Calculated properties

Q: What does r2SCAN+rVV10 give for a 5-layer stack of H-MoTe2 in AbA CaC BcB CaC AbA stacking (sites lettered from the bottom, anions in capitals) (remark: not checked against measurements)?
A: The ΔV (electrostatic potential averaged over atomic sites, layer 5 − layer 4, counted from the bottom) is -57.3 mV and the electron transfer into layer 5 from the underlying layer 4 is 1.64 ×10¹² cm⁻².